Simulation summary

[hybrid DFT (HSE06)] BiInTe (Pnma): calculated bandgap = 1.07 eV